DFT results

1. Cu8MgSc3(11-22) surface [No. 156]: r²SCAN E_surf 1.6 J/m²
2. Mn31LiSi8B12(001) surface [No. 6]: r²SCAN (remark: on the LiMn3 side of (001), next to Mn) ΔE‡_diss(N2*, r²SCAN) 0.60 eV
3. GaRhTm(210) surface [No. 62]: r²SCAN ΔE_ads of undissociated CH4 at the r²SCAN level -0.26 eV
4. TiV2MoO10 [P21]: r2SCAN+U O vacancy formation energy E_vac at the surface 1.81 eV